We ran hybrid DFT (HSE06) on stannite-type Ag₂ZnSnS₄ and found that its a-axis lattice thermal conductivity at 300 K (BTE, HSE06) is 2.30 W/mK, its lattice thermal conductivity κ_b at 300 K from HSE06 BTE calculations is 2.30 W/mK, its lattice thermal conductivity along the c axis at 300 K (BTE, HSE06) is 1.73 W/mK, its phonon mean free path at 50% cumulative lattice thermal conductivity at 300 K (BTE, HSE06) is 26.2 nm, its directionally averaged lattice thermal conductivity κ_L of the isotopically pure crystal at 300 K from the HSE06 phonon BTE is 2.13 W/mK and its HSE06-BTE ratio of four-phonon to total scattering for heat-conducting modes at T = 300 K is 28.5 %. We ran r2SCAN+rVV10 on InGe₂P (Pmn2₁) and found that its mean atomic volume is 24 Å³/atom. When the (102) face of Ba₆SrBi₃F₈ (P4/mmm) is calculated with r2SCAN+rVV10, the electron work function is 2.3 eV. We ran r2SCAN+rVV10 on LiLuMg₁₈Se₁₆S₄ (P4/m) and found that its net magnetization is 0.0 Bohr magnetons per atom. Measurements on HfTiO4 (Pbcn) find a static permittivity of 33.3 (ceramic, quenched (high) form). We ran DFT (r2SCAN) on HfTiO4 (P2/c) and found that its total (electronic + ionic) dielectric constant is 36. When Al₇B₁₈ (R3̄m) is calculated with DFT (r2SCAN), the density ρ is 2.88 g/cm3, the decomposition energy ΔE_d (compound minus competing phases) is 41 meV per atom, the cohesive energy is 5.48 eV/atom and the N(E_F) is 0.16 per eV per atom. When GaAl3O6 (Ia-3) is calculated with DFT (r2SCAN), the elastic shear modulus is 127 GPa and the Young's modulus (Y) is 323 GPa. When TlNdS₂ (R3̄m) is calculated with hybrid DFT (HSE06) (remark: 4f levels left out), the calculated minimum direct band gap is 3.01 eV and the calculated fundamental gap including spin–orbit effects is 2.16 eV. When NaTaMoO6 (P1) is calculated with r2SCAN+U, the mean atomic volume is 13 Å³/atom. When AgCu₃O₄ (P4₂/m) is calculated with Boltzmann equation in r2SCAN+U (remark: without scattering by spins), the r2SCAN+U anisotropy ratio (max/min) of the lattice thermal conductivity at 300 K is 1.2, the lowest directional κ_L at 300 K (r²SCAN+U) is 19.28 W/mK and the κ_l,avg (300 K, phonon BTE, r2SCAN+U) is 20.45 W/mK. We ran a calculation of effective masses (r2SCAN on HSE06's structure, without spin-orbit coupling) on SnP₂O₇ (P6₃/m) and found that its separation ΔE between the top valence band and the next lower band at the hole band edge is 0.00 eV. When Tl₂MgTe₂ (P3̄m1) is calculated with HSE06 with spin-orbit coupling, the E_g(HSE06) − E_g(HSE06+SOC) is 0.00 eV. When PtGa₂Te₄ (P3̄m1) is calculated with HSE06+D3, the formation energy is -0.4 eV/atom. We ran r2SCAN+rVV10 on the (101̄1) face of Ge₂TeO₆ (P3̄1m) and found that its VBM depth below vacuum is 6.3 eV. When Ag₂Cd₂GaAlTe₃Se₃ (P1) is calculated with DFT (r2SCAN), the bulk modulus K is 48 GPa. We ran r2SCAN+rVV10 on SnBiSb2 (R-3m) and found that its bulk modulus K is 59 GPa.